formula, symmetry, case, method, remark, result
BN, F-43m, "Si_B–V_B complex, charge 0, spin 1, about Cs symmetry, nucleus: N with 3 B at 1.50 to 1.52 Å, 2.8 Å from the atom with the most spin, mean of 2 alike", DFT-HSE06, -, p-projected spin magnetization within the atom's PAW sphere 0.330 electrons
the gas-phase dissociative ionization e⁻ + SnCl3(hfac) → SnCl3⁺ + hfac + 2 e⁻, -, hfac: hexafluoroacetylacetonato, B2GP-PLYP-D3(BJ)//ωB97X-D3(BJ), not checked against measurements, 0 K thermochemical threshold energy 11.89 eV